Formula & Space group & System & measured & Theory & E$_{vac}$ − E$_{F}$ [eV] \\
\hline
Dy$_{2}$Ni$_{3}$B$_{6}$(010) slab & Cmmm, #65 & Dy termination above Dy & - & DFT-r2SCAN & 2.9 \\
La$_{2}$InBi$_{5}$(110) slab & Cmmm, #65 & 2 Bi termination above La & - & r2SCAN+rVV10 & 4.3 \\
C15 NpOs$_{2}$(111) slab & - & a half-occupied layer of Np termination above Os & - & DFT-r2SCAN & 3.6 \\
PaPt$_{5}$(100) slab & F$\bar{4}$3m, #216 & Pt termination above 2 Pt & - & DFT-r2SCAN & 5.4 \\
CrB(111) slab & Cmcm, #63 & B termination above Cr & CrB (Cmcm): work function = 3.03 eV (298 K) & DFT-r2SCAN & 5.0 \\
Ca3Ga5 & Cmcm & (010) surface, ending in 2 Ca over 2 Ga & - & DFT-r2SCAN & 2.9 \\
NbRh(001) slab & Pmma, #51 & Nb termination above 2 Rh & - & DFT-r2SCAN & 4.3 \\
Zr5Si3N & P63/mcm & (10-10) surface, ending in Si over Zr & - & DFT-r2SCAN & 4.3 \\
TiV$_{2}$C$_{2}$(001) slab & Immm, #71 & C termination above V & - & DFT-r2SCAN & 4.4 \\
Y$_{5}$ScMg$_{4}$(001) slab & P4/mmm, #123 & Y termination above Sc & - & DFT-r2SCAN & 2.8 \\
Sr$_{3}$Au$_{4}$Sn$_{4}$(010) slab & Immm, #71 & Sr$_{3}$Au$_{4}$Sn$_{4}$ termination above Sr$_{3}$Au$_{4}$Sn$_{4}$ & - & DFT-r2SCAN & 3.7 \\
cubic Laves phase UMn$_{2}$(110) slab & - & UMn termination above Mn & - & DFT-r2SCAN & 3.2 \\